DFT results

Au2SnSb (space group P4/mmm) by PBEsol => formation energy per atom -0.11 eV/atom
SbB3N4 (space group No. 38) by HSE06 (remark: doubtful: it includes the strain energy of another functional's geometry) => formation energy per atom -0.30 eV/atom
CaSnO3 (space group No. 127) by MACE-MPA-0 (machine-learned potential) => formation energy per atom -2.34 eV/atom
Ga2AlAsP2 (space group No. 20) by PET-MAD-S 1.6 (machine-learned potential) => formation energy per atom -0.55 eV/atom
Zn4SSe2Te (space group No. 21) by optPBE-vdW (remark: doubtful: it includes the strain energy of another functional's geometry) => formation energy per atom -0.68 eV/atom
Mg2HgCdSe4 (space group No. 156) by PBEsol => formation energy per atom -0.79 eV/atom
HfMo2Se4Te2 (space group No. 8) by BEEF-vdW (remark: doubtful: it includes the strain energy of another functional's geometry) => formation energy per atom -0.59 eV/atom
MoAsP (space group P2/c) by PET-MAD-S 1.6 (machine-learned potential) => formation energy per atom -0.40 eV/atom